Relaxed structures from a DFT study of interstitial H near the interface of SiO2 on GaN(1-100)

They can include metastable forms and reference structures, such as a clean host or a free molecule. Learned potentials proposed many of the starting structures, and made any amorphous part.

A periodic cell (Ga80H5N80O70Si35, charge +1), relaxed in r2SCAN:
270
Lattice="12.7344 0 0 0 10.3688 0 -0.7418 0.9081 25.2844" pbc="T T T"
N 10.904 4.741 0.406
Ga 10.911 2.769 0.61
N 4.58 4.84 0.629
Ga 1.406 8.038 0.646
N 10.867 9.904 0.63
N 1.476 10.036 0.617
Ga 1.41 2.817 0.72
N 7.72 4.615 0.689
N 1.403 4.761 0.677
Ga 10.929 7.941 0.662
Ga 7.744 8.014 0.694
Ga 4.605 2.883 0.797
Ga 4.561 8.052 0.81
N 4.628 10.009 0.817
Ga 7.742 2.701 0.924
N 7.713 9.985 0.89
Ga 12.52 0.256 1.528
Ga 12.487 5.434 1.485
N 12.515 2.202 1.578
Ga 9.339 5.372 1.55
Ga 2.982 5.479 1.609
N 9.347 7.321 1.627
N 12.551 7.39 1.586
Ga 9.35 0.223 1.732
Ga 3.016 0.288 1.728
N 2.992 2.235 1.685
N 9.413 2.167 1.719
Ga 6.178 5.424 1.657
N 2.93 7.423 1.682
N 6.168 7.369 1.683
Ga 6.162 0.267 1.833
N 6.124 2.205 1.816
N 12.508 4.793 3.35
Ga 12.514 2.833 3.432
N 2.977 4.811 3.439
N 9.352 4.779 3.414
Ga 12.534 8.011 3.439
N 12.533 9.976 3.378
Ga 9.374 2.828 3.524
Ga 2.976 2.858 3.516
N 6.158 4.8 3.491
Ga 2.95 8.024 3.521
Ga 6.165 8 3.529
Ga 9.353 7.975 3.475
N 9.358 9.933 3.521
N 2.974 9.981 3.511
Ga 6.157 2.851 3.602
N 6.155 9.95 3.601
Ga 10.965 0.228 4.393
Ga 1.358 0.254 4.386
N 1.362 2.208 4.379
N 7.779 2.188 4.442
N 10.964 2.184 4.41
Ga 1.357 5.431 4.35
Ga 4.556 5.442 4.41
Ga 7.772 5.423 4.396
Ga 10.947 5.423 4.354
N 1.359 7.383 4.415
N 4.548 7.387 4.426
N 7.767 7.367 4.42
N 10.96 7.373 4.389
Ga 4.553 0.249 4.47
Ga 7.774 0.23 4.459
N 4.547 2.202 4.454
Ga 1.365 2.837 6.227
Ga 10.942 2.831 6.244
N 1.365 4.792 6.193
N 4.562 4.794 6.24
N 7.764 4.784 6.231
N 10.938 4.786 6.199
Ga 10.957 8.009 6.243
N 1.37 9.973 6.216
N 10.953 9.962 6.224
Ga 4.558 2.841 6.278
Ga 7.769 2.831 6.274
Ga 1.372 8.018 6.261
Ga 4.551 8.016 6.277
Ga 7.761 8.009 6.266
N 4.55 9.966 6.277
N 7.762 9.96 6.274
N 2.954 2.194 7.144
Ga 2.954 5.431 7.144
N 6.166 2.194 7.163
N 9.358 2.191 7.182
N 12.521 2.191 7.155
Ga 6.168 5.426 7.158
Ga 9.358 5.42 7.16
Ga 12.519 5.426 7.153
N -0.198 7.377 7.205
N 2.955 7.383 7.202
N 6.152 7.376 7.17
N 9.367 7.371 7.158
Ga -0.205 10.605 7.166
Ga 2.951 10.609 7.17
Ga 6.155 10.606 7.17
Ga 9.365 10.604 7.165
Ga -0.225 2.833 8.986
Ga 2.96 2.834 8.971
Ga 6.167 2.837 8.997
Ga 9.342 2.831 9.026
N -0.222 4.789 8.991
N 2.954 4.791 8.972
N 6.171 4.79 8.993
N 9.353 4.781 8.997
Ga 6.144 8.013 9.014
Ga 9.371 8.013 8.994
N -0.206 9.962 8.993
N 2.955 9.967 8.993
N 6.146 9.962 8.987
N 9.353 9.968 8.992
Ga -0.18 8.014 9.064
Ga 2.956 8.022 9.064
N 1.369 2.173 9.859
N 4.565 2.181 9.864
N 10.933 2.196 9.941
Ga 4.558 5.437 9.88
Ga 7.769 5.403 9.941
Ga 1.369 5.452 9.912
N 7.765 7.355 9.864
Ga 1.378 10.578 9.942
Ga 4.55 10.59 9.913
Ga 7.738 10.621 9.882
Ga 10.945 10.605 9.916
N 7.741 2.207 9.953
Ga 10.929 5.409 9.955
N 4.55 7.387 9.983
N 10.953 7.363 9.953
N 1.4 7.396 10.081
Ga 1.374 2.866 11.638
Ga 4.548 2.842 11.664
N 1.357 4.828 11.719
N 4.559 4.799 11.681
Ga 7.772 8.03 11.651
N 10.946 9.949 11.729
N 4.529 9.955 11.731
N 7.72 9.975 11.679
Ga 7.711 2.83 11.818
Ga 10.937 2.845 11.78
N 7.785 4.773 11.8
N 10.904 4.792 11.804
Ga 10.955 8.001 11.777
N 1.383 9.928 11.763
Ga 4.573 8.021 11.851
Ga 1.409 8.009 12.021
N 2.946 2.224 12.521
N -0.167 2.142 12.611
N 9.335 2.144 12.646
N 6.248 7.331 12.616
Ga 9.324 10.58 12.601
N 6.085 2.137 12.72
Ga 2.98 5.408 12.657
Ga 6.144 5.375 12.656
N 9.32 7.417 12.656
Ga -0.205 10.542 12.698
Ga 6.131 10.543 12.671
Ga 2.958 10.612 12.723
Ga -0.217 5.365 12.754
Ga 9.341 5.436 12.812
N -0.245 7.318 12.912
N 3.097 7.364 13.113
H 9.364 2.421 13.63
Si 0.03 2.757 14.242
Si 2.887 2.86 14.165
O 2.876 4.448 14.162
O 5.987 4.407 14.188
O 6.091 9.536 14.197
O 9.164 9.772 14.199
H 2.879 10.28 14.199
Si 5.749 2.834 14.324
O -0.196 4.338 14.259
Si 6.371 7.964 14.263
Si 9.217 8.176 14.263
O -0.229 9.612 14.277
Si 12.148 8.071 14.516
O 9.468 5.026 14.591
O 1.5 2.293 14.784
O 4.267 2.351 14.824
Si 3.628 7.477 14.889
O 7.828 7.595 14.9
O 11.634 1.924 15.047
O 5.207 7.08 14.959
O 10.604 7.746 14.952
O 6.669 2.141 15.423
O 3.67 8.917 15.685
O 0.168 7.376 15.76
O 2.851 6.448 15.86
Si 9.359 4.71 16.162
O 7.904 4.122 16.515
Si 11.365 2.296 16.59
O 10.392 3.552 16.622
Si 7.261 2.692 16.812
O 8.225 1.456 17.141
O 0.044 2.703 17.249
O 9.595 5.886 17.25
Si 3.889 9.175 17.283
O 10.771 1.041 17.419
Si 0.095 7.59 17.374
Si 2.786 6.426 17.488
O 0.388 9.174 17.571
O 2.79 10.306 17.671
O 1.244 6.6 17.952
O 3.624 7.727 17.985
O 5.284 9.651 17.989
O 6.286 2.951 18.06
Si 9.35 1.087 18.189
O 3.425 5.112 18.176
O 11.479 7.299 18.196
Si 1.423 9.997 18.479
Si 10.117 6.543 18.621
Si 0.434 2.51 18.798
O 9.043 10.044 18.843
O 0.799 0.969 19.09
O 1.644 3.468 19.121
O 8.947 7.52 19.165
O 9.385 2.266 19.31
Si 3.104 4.03 19.346
O 4.149 2.811 19.396
Si 5.737 2.57 19.517
Si 5.622 9.868 19.582
O 11.942 2.959 19.736
O 1.802 9.005 19.683
Si 8.527 8.906 19.839
O 6.051 1.029 19.851
O 10.435 5.603 19.931
O 6.919 8.983 20.04
Si 10.58 2.428 20.385
O 4.299 9.577 20.502
O 6.388 3.436 20.733
O 3.123 4.679 20.82
Si 2.917 8.783 20.804
O 10.891 0.919 20.896
O 3.285 7.242 20.937
O 8.164 5.344 21.169
O 5.474 5.843 21.223
Si 9.764 5.092 21.323
O 9.374 9.114 21.251
O 10.093 3.503 21.483
Si 6.684 4.802 21.539
Si 3.876 5.89 21.532
Si 10.671 9.933 21.729
O 12.043 9.039 21.793
O 2.064 9.199 22.131
O 10.359 5.79 22.701
Si 0.606 9.219 22.771
O 3.48 5.795 23.113
O 6.684 4.687 23.166
O 0.301 10.906 23.156
O 10.646 10.595 23.259
H 11.996 10.969 23.258
O 2.624 0.873 23.83
O 8.249 11.024 23.805
O 8.269 6.617 23.93
O 5.442 11.07 23.875
Si 9.875 6.499 24.09
O 5.629 6.839 24.13
Si 6.897 5.867 24.245
O 0.539 8.457 24.164
Si 9.738 1.089 24.311
O 10.414 7.984 24.335
Si 1.159 1.326 24.355
O 10.103 2.642 24.369
O 0.785 2.864 24.383
Si 4.039 6.629 24.369
Si 6.881 1.158 24.532
Si 4.045 1.291 24.496
O 4.057 2.885 24.534
O 3.461 8.108 24.519
H 7.054 8.738 24.468
O 6.994 2.731 24.642
H 0.697 5.991 24.991

A periodic cell (Ga80H5N80O70Si35, net moment 1 μB), relaxed in r2SCAN:
270
Lattice="12.7344 0 0 0 10.3688 0 -0.7418 0.9081 25.2844" pbc="T T T"
N 10.909 4.687 0.385
Ga 10.916 2.704 0.587
N 4.588 4.845 0.622
Ga 1.4 8.057 0.624
N 10.852 9.892 0.639
N 1.473 10.029 0.567
Ga 1.416 2.789 0.687
N 7.729 4.633 0.678
N 1.406 4.744 0.664
Ga 7.725 8.036 0.686
Ga 4.601 2.885 0.796
Ga 10.922 7.968 0.752
Ga 4.553 8.066 0.8
N 4.627 10.019 0.806
Ga 7.735 2.713 0.921
N 7.7 10.002 0.883
Ga 12.534 0.24 1.502
Ga 12.501 5.399 1.499
N 12.52 2.185 1.565
Ga 9.341 5.354 1.56
Ga 2.981 5.473 1.601
N 9.338 7.307 1.607
N 12.551 7.366 1.576
Ga 9.338 0.224 1.728
Ga 2.997 0.284 1.689
N 2.991 2.232 1.675
N 9.407 2.164 1.707
Ga 6.177 5.431 1.661
N 2.917 7.42 1.657
N 6.161 7.376 1.673
Ga 6.15 0.276 1.832
N 6.123 2.215 1.817
Ga 12.515 2.812 3.423
N 2.976 4.806 3.429
N 9.352 4.77 3.414
N 12.508 4.775 3.351
Ga 12.537 8.003 3.443
N 12.532 9.963 3.363
Ga 2.971 2.85 3.506
Ga 9.374 2.817 3.521
N 6.157 4.8 3.488
Ga 2.943 8.023 3.505
Ga 6.157 8.001 3.524
Ga 9.346 7.971 3.479
N 9.351 9.926 3.516
N 2.968 9.977 3.487
Ga 6.153 2.85 3.604
N 6.15 9.949 3.597
Ga 1.357 0.243 4.375
Ga 10.964 0.217 4.383
N 1.362 2.198 4.375
N 7.777 2.182 4.44
N 10.962 2.172 4.404
Ga 1.36 5.419 4.351
Ga 4.551 5.438 4.406
Ga 7.768 5.416 4.398
Ga 10.947 5.412 4.355
N 1.36 7.372 4.409
N 4.541 7.384 4.416
N 7.761 7.362 4.414
N 10.956 7.362 4.381
Ga 4.542 0.244 4.459
Ga 7.768 0.225 4.457
N 4.542 2.198 4.451
Ga 1.363 2.827 6.222
Ga 10.939 2.821 6.239
N 1.364 4.782 6.194
N 4.558 4.789 6.238
N 7.76 4.778 6.232
N 10.936 4.777 6.199
Ga 10.954 8.001 6.24
N 1.367 9.965 6.21
N 10.949 9.954 6.22
Ga 4.553 2.835 6.275
Ga 7.766 2.825 6.272
Ga 1.371 8.011 6.257
Ga 4.544 8.011 6.269
Ga 7.755 8.003 6.263
N 4.544 9.961 6.27
N 7.756 9.954 6.274
N 2.95 2.187 7.145
Ga 2.951 5.425 7.144
N 6.162 2.188 7.164
N 9.355 2.184 7.182
N 12.518 2.182 7.154
Ga 6.162 5.42 7.157
Ga 9.355 5.413 7.158
Ga 12.517 5.418 7.151
N -0.201 7.37 7.203
N 2.953 7.377 7.203
N 6.146 7.37 7.168
N 9.363 7.364 7.156
Ga -0.208 10.597 7.159
Ga 2.947 10.602 7.166
Ga 6.148 10.6 7.166
Ga 9.361 10.597 7.16
Ga -0.229 2.827 8.983
Ga 2.956 2.829 8.97
Ga 6.161 2.833 8.996
Ga 9.338 2.826 9.024
N -0.225 4.783 8.993
N 2.95 4.786 8.976
N 6.164 4.785 8.996
N 9.348 4.776 8.999
Ga 6.137 8.008 9.011
Ga 9.365 8.008 8.991
N -0.21 9.956 8.992
N 2.951 9.962 8.994
N 6.14 9.958 8.988
N 9.348 9.963 8.992
Ga -0.183 8.008 9.06
Ga 2.952 8.017 9.063
N 1.364 2.168 9.862
N 4.56 2.177 9.869
N 10.928 2.191 9.943
Ga 1.365 5.448 9.912
Ga 4.552 5.434 9.881
Ga 7.762 5.398 9.938
N 7.759 7.351 9.866
Ga 1.374 10.573 9.939
Ga 4.545 10.586 9.913
Ga 7.733 10.616 9.879
Ga 10.94 10.601 9.911
N 7.736 2.203 9.957
Ga 10.925 5.405 9.951
N 4.545 7.383 9.989
N 10.948 7.358 9.953
N 1.396 7.392 10.085
Ga 1.368 2.864 11.636
Ga 4.542 2.84 11.665
N 1.352 4.827 11.724
N 4.553 4.798 11.687
Ga 7.765 8.027 11.651
N 10.94 9.946 11.729
N 4.524 9.954 11.736
N 7.714 9.972 11.681
Ga 7.705 2.827 11.817
Ga 10.932 2.841 11.778
N 7.777 4.77 11.802
N 10.899 4.789 11.806
Ga 10.95 7.997 11.773
N 1.379 9.927 11.766
Ga 4.566 8.019 11.855
Ga 1.406 8.006 12.019
N 2.939 2.223 12.526
N -0.173 2.141 12.617
N 9.329 2.141 12.649
N 6.243 7.329 12.626
Ga 9.319 10.577 12.598
N 6.079 2.136 12.729
Ga 2.974 5.412 12.661
Ga 6.139 5.372 12.658
N 9.315 7.414 12.658
Ga -0.211 10.54 12.694
Ga 6.126 10.541 12.672
Ga 2.953 10.61 12.725
Ga -0.223 5.363 12.753
Ga 9.334 5.432 12.806
N -0.251 7.317 12.914
N 3.097 7.366 13.133
H 9.359 2.419 13.632
Si 0.024 2.757 14.244
Si 2.878 2.862 14.166
O 2.866 4.45 14.167
O 5.98 4.408 14.195
O 6.09 9.537 14.203
O 9.165 9.769 14.2
H 2.879 10.279 14.203
Si 5.739 2.836 14.329
O -0.206 4.338 14.263
Si 6.369 7.965 14.269
Si 9.216 8.173 14.263
O -0.239 9.614 14.278
Si 12.143 8.071 14.513
O 9.45 5.009 14.584
O 1.493 2.297 14.791
O 4.256 2.355 14.83
Si 3.627 7.479 14.906
O 7.827 7.597 14.906
O 5.208 7.088 14.978
O 10.602 7.741 14.955
O 11.637 1.922 15.06
O 6.646 2.142 15.439
O 3.665 8.917 15.714
O 0.171 7.385 15.758
O 2.854 6.445 15.879
Si 9.346 4.701 16.154
O 7.89 4.124 16.525
Si 11.362 2.296 16.6
O 10.375 3.543 16.623
Si 7.261 2.686 16.819
O 8.248 1.459 17.109
O 9.593 5.887 17.227
O 0.029 2.722 17.272
Si 3.876 9.173 17.313
O 10.78 1.032 17.428
Si 0.092 7.595 17.371
Si 2.772 6.422 17.505
O 0.402 9.17 17.585
O 2.785 10.312 17.702
O 1.225 6.59 17.956
O 3.599 7.726 18.01
O 5.264 9.643 18.035
O 6.312 2.919 18.092
Si 9.348 1.078 18.181
O 3.406 5.107 18.197
O 11.461 7.32 18.172
Si 1.418 9.999 18.509
Si 10.102 6.56 18.592
Si 0.412 2.51 18.822
O 9.008 10.04 18.822
O 0.771 0.967 19.099
O 1.635 3.454 19.148
O 8.918 7.52 19.125
O 9.377 2.255 19.3
O 4.154 2.809 19.393
Si 3.097 4.017 19.362
Si 5.738 2.557 19.544
Si 5.6 9.851 19.632
O 1.791 9.029 19.728
O 11.92 2.951 19.761
Si 8.518 8.9 19.834
O 6.023 1.016 19.901
O 10.438 5.62 19.901
O 6.909 8.971 20.06
Si 10.551 2.418 20.403
O 4.282 9.551 20.56
O 6.392 3.437 20.752
O 3.127 4.648 20.842
O 3.275 7.209 20.901
Si 2.889 8.755 20.856
O 10.826 0.942 20.972
O 8.152 5.387 21.105
O 5.466 5.837 21.234
O 9.381 9.089 21.217
Si 9.742 5.099 21.27
O 10.035 3.518 21.459
Si 6.695 4.819 21.53
Si 3.866 5.878 21.535
O 12.018 9.012 21.719
Si 10.659 9.928 21.767
O 2.026 9.072 22.197
O 10.344 5.764 22.671
Si 0.531 9.324 22.735
O 3.478 5.8 23.115
O 0.32 10.903 23.076
O 6.785 4.74 23.156
O 10.522 10.365 23.318
O 2.638 0.892 23.813
O 8.217 11.056 23.802
O 5.434 11.089 23.865
O 8.311 6.704 23.971
Si 9.885 6.378 24.093
O 5.634 6.85 24.106
H 11.576 8.067 24.142
O 0.275 8.456 24.119
Si 1.109 1.303 24.239
Si 6.926 5.915 24.249
Si 9.75 1.023 24.277
O 10.123 2.582 24.34
O 10.566 7.874 24.336
O 0.797 2.863 24.352
Si 4.043 6.633 24.369
Si 6.865 1.189 24.527
Si 4.036 1.312 24.485
O 4.072 2.908 24.527
O 3.445 8.105 24.513
H 7.034 8.759 24.46
O 6.959 2.764 24.632
H 0.704 5.97 24.977

A periodic cell (Ga80H5N80O70Si35, net moment 1 μB), relaxed in r2SCAN:
270
Lattice="12.7344 0 0 0 10.3688 0 -0.7418 0.9081 25.2844" pbc="T T T"
N 10.904 4.74 0.39
Ga 10.913 2.769 0.605
N 4.584 4.843 0.621
Ga 1.407 8.039 0.647
N 10.866 9.903 0.623
N 1.482 10.037 0.607
Ga 1.411 2.819 0.716
N 7.722 4.617 0.678
N 1.406 4.762 0.67
Ga 10.93 7.94 0.66
Ga 7.745 8.014 0.693
Ga 4.607 2.885 0.795
Ga 4.562 8.053 0.809
N 4.631 10.012 0.808
Ga 7.745 2.702 0.922
N 7.715 9.986 0.882
Ga 12.522 0.255 1.527
Ga 12.488 5.433 1.483
N 12.516 2.202 1.57
Ga 9.343 5.371 1.55
Ga 2.983 5.478 1.608
N 9.347 7.321 1.621
N 12.552 7.39 1.579
Ga 9.352 0.222 1.732
Ga 3.018 0.289 1.727
N 2.995 2.236 1.679
N 9.415 2.166 1.714
Ga 6.181 5.425 1.659
N 2.933 7.423 1.676
N 6.17 7.37 1.677
Ga 6.164 0.267 1.832
N 6.127 2.206 1.812
N 12.51 4.79 3.346
Ga 12.516 2.831 3.43
N 2.979 4.81 3.435
N 9.354 4.776 3.411
Ga 12.535 8.009 3.437
N 12.534 9.973 3.374
Ga 9.376 2.826 3.524
Ga 2.977 2.857 3.514
N 6.16 4.798 3.488
Ga 2.951 8.022 3.519
Ga 6.166 7.998 3.528
Ga 9.354 7.972 3.473
N 9.359 9.93 3.519
N 2.976 9.978 3.508
Ga 6.159 2.85 3.601
N 6.157 9.948 3.598
Ga 1.358 5.428 4.35
Ga 10.967 0.225 4.392
Ga 1.359 0.251 4.385
N 1.365 2.205 4.376
N 7.781 2.184 4.441
N 10.966 2.181 4.408
Ga 4.557 5.439 4.409
Ga 7.774 5.42 4.396
Ga 10.949 5.42 4.353
N 1.361 7.38 4.412
N 4.551 7.385 4.425
N 7.769 7.365 4.419
N 10.961 7.37 4.386
Ga 4.555 0.246 4.469
Ga 7.776 0.227 4.459
N 4.549 2.199 4.452
Ga 1.367 2.834 6.225
Ga 10.943 2.828 6.242
N 1.367 4.788 6.194
N 4.564 4.791 6.241
N 7.765 4.782 6.232
N 10.94 4.783 6.199
Ga 10.958 8.005 6.24
N 1.372 9.97 6.216
N 10.953 9.959 6.225
Ga 4.56 2.839 6.277
Ga 7.77 2.829 6.273
Ga 1.374 8.015 6.259
Ga 4.552 8.013 6.276
Ga 7.762 8.006 6.265
N 4.552 9.963 6.277
N 7.763 9.957 6.276
N 2.956 2.191 7.145
Ga 2.955 5.429 7.144
N 6.167 2.191 7.166
N 9.359 2.188 7.184
N 12.523 2.187 7.156
Ga 6.169 5.423 7.158
Ga 9.36 5.417 7.158
Ga 12.52 5.423 7.152
N -0.197 7.375 7.206
N 2.957 7.381 7.204
N 6.153 7.373 7.172
N 9.368 7.369 7.16
Ga -0.204 10.602 7.164
Ga 2.952 10.605 7.168
Ga 6.156 10.604 7.17
Ga 9.366 10.602 7.164
Ga -0.224 2.831 8.984
Ga 2.961 2.832 8.969
Ga 6.168 2.836 8.996
Ga 9.343 2.83 9.024
N -0.221 4.787 8.995
N 2.955 4.789 8.976
N 6.171 4.788 8.998
N 9.353 4.779 9.001
Ga 6.144 8.011 9.013
Ga 9.371 8.012 8.992
N -0.205 9.96 8.996
N 2.957 9.965 8.996
N 6.147 9.961 8.992
N 9.353 9.966 8.995
Ga -0.179 8.012 9.061
Ga 2.957 8.02 9.064
N 1.37 2.171 9.862
N 4.566 2.179 9.867
N 10.933 2.195 9.945
Ga 4.558 5.437 9.88
Ga 7.769 5.402 9.94
Ga 1.369 5.451 9.911
N 7.766 7.354 9.87
Ga 1.379 10.576 9.94
Ga 4.551 10.589 9.913
Ga 7.739 10.62 9.882
Ga 10.946 10.605 9.914
N 7.742 2.206 9.959
Ga 10.93 5.408 9.953
N 4.551 7.386 9.989
N 10.953 7.362 9.957
N 1.401 7.394 10.086
Ga 1.374 2.866 11.635
Ga 4.548 2.843 11.662
N 1.357 4.829 11.724
N 4.56 4.8 11.686
Ga 7.772 8.031 11.652
N 10.946 9.95 11.733
N 4.53 9.956 11.737
N 7.72 9.976 11.685
Ga 7.712 2.832 11.816
Ga 10.937 2.845 11.778
N 7.785 4.774 11.806
N 10.904 4.793 11.81
Ga 10.955 8.001 11.775
N 1.384 9.929 11.767
Ga 4.573 8.021 11.851
Ga 1.41 8.008 12.016
N 2.947 2.226 12.525
N -0.166 2.143 12.616
N 6.249 7.332 12.626
Ga 9.324 10.581 12.601
N 6.084 2.139 12.725
N 9.335 2.146 12.651
Ga 2.98 5.411 12.657
Ga 6.145 5.376 12.657
N 9.32 7.419 12.663
Ga -0.204 10.541 12.697
Ga 6.132 10.544 12.672
Ga 2.958 10.613 12.723
Ga -0.217 5.366 12.754
Ga 9.341 5.437 12.811
N -0.246 7.319 12.917
N 3.103 7.365 13.126
H 9.364 2.424 13.634
Si 0.031 2.76 14.24
Si 2.887 2.863 14.165
O 5.987 4.411 14.196
O 2.876 4.451 14.165
O 6.094 9.541 14.205
O 9.169 9.776 14.204
H 2.88 10.29 14.202
Si 5.747 2.838 14.323
O -0.198 4.341 14.265
Si 6.375 7.968 14.268
Si 9.22 8.18 14.266
O -0.23 9.616 14.284
Si 12.148 8.073 14.515
O 9.462 5.026 14.596
O 1.499 2.299 14.791
O 4.266 2.357 14.832
Si 3.632 7.476 14.889
O 7.832 7.603 14.91
O 5.214 7.089 14.977
O 10.605 7.75 14.961
O 11.634 1.929 15.051
O 6.67 2.146 15.423
O 3.664 8.917 15.69
O 0.169 7.379 15.762
O 2.856 6.448 15.867
Si 9.359 4.714 16.164
O 7.908 4.123 16.53
Si 11.364 2.3 16.591
O 10.396 3.561 16.632
Si 7.254 2.696 16.814
O 8.211 1.456 17.153
O 0.043 2.699 17.255
O 9.593 5.893 17.25
Si 3.889 9.175 17.283
O 10.764 1.046 17.417
Si 0.097 7.594 17.373
Si 2.788 6.429 17.491
O 0.388 9.178 17.574
O 2.793 10.308 17.677
O 1.246 6.605 17.955
O 3.627 7.729 17.991
O 5.286 9.651 17.987
O 6.268 2.956 18.053
Si 9.346 1.091 18.191
O 3.424 5.113 18.181
O 11.48 7.303 18.197
Si 1.425 9.997 18.482
Si 10.118 6.547 18.619
Si 0.432 2.508 18.804
O 9.046 10.047 18.846
O 0.802 0.968 19.096
O 1.642 3.469 19.123
O 8.949 7.524 19.165
O 9.383 2.271 19.31
O 4.144 2.813 19.407
Si 3.1 4.034 19.352
Si 5.733 2.573 19.515
Si 5.623 9.87 19.58
O 11.941 2.957 19.742
O 1.804 9.002 19.682
O 6.052 1.032 19.843
Si 8.529 8.909 19.842
O 10.436 5.603 19.926
O 6.92 8.986 20.039
Si 10.576 2.428 20.389
O 4.299 9.584 20.498
O 6.394 3.436 20.726
O 3.113 4.687 20.822
Si 2.919 8.785 20.805
O 10.884 0.918 20.892
O 3.295 7.247 20.934
O 8.163 5.346 21.154
O 5.471 5.837 21.211
Si 9.763 5.097 21.321
O 9.375 9.114 21.252
O 10.089 3.507 21.481
Si 6.686 4.803 21.535
Si 3.876 5.893 21.535
Si 10.672 9.934 21.734
O 12.047 9.045 21.785
O 2.065 9.204 22.126
O 10.361 5.799 22.688
Si 0.607 9.224 22.771
O 3.478 5.8 23.11
O 0.306 10.91 23.148
O 6.686 4.685 23.157
O 10.648 10.597 23.256
H 12.005 10.976 23.255
O 2.629 0.879 23.817
O 8.249 11.027 23.793
O 8.268 6.613 23.907
O 5.444 11.076 23.863
Si 9.874 6.501 24.086
O 5.63 6.835 24.108
Si 6.899 5.865 24.241
O 0.54 8.457 24.157
Si 9.736 1.09 24.311
O 10.406 7.989 24.323
Si 1.167 1.33 24.353
O 10.101 2.643 24.357
O 0.79 2.868 24.372
Si 4.043 6.633 24.369
Si 6.883 1.16 24.528
Si 4.048 1.295 24.492
O 4.06 2.89 24.526
O 3.47 8.114 24.509
H 7.048 8.738 24.464
O 6.996 2.733 24.636
H 0.699 5.995 24.984
